Computed values

Crystal; Case; Functional; Remark; Defect-induced shift of the O K-edge XANES centroid for the same atom (mean of 33 sites) [eV]; Shift in the centre of gravity of the O K-edge absorption with respect to the same atom in the absence of the defect, minimum across 33 sites [eV]; Shift of the intensity-weighted mean energy of the oxygen K-edge absorption from the same atom's defect-free value, maximum over 33 sites [eV]; Spread (1 s.d.) of the shift in the centre of gravity of the O K-edge absorption among 33 sites [eV]; O K-edge absorption centroid shift relative to the same atom without the defect, averaged over the 7 sites coordinated by 2 In and 1 Zn [eV]; Shift of the O K-edge absorption centroid relative to the same atom without the defect, mean over the 8 sites bonded to 3 In [eV]
amorphous indium gallium zinc oxide with an atomic ratio of In:Ga:Zn = 2:1:1; hydroxyl's O at interstitial H (charge +1); LAK with a full core hole on r2SCAN geometries; "such values missed their lab check; a learned potential made the glass; some sites aren't minima in HSE06; some sites include a lasting rearrangement of the glass"; 0.99; 0.57; 1.32; 0.19; 1.07; 0.92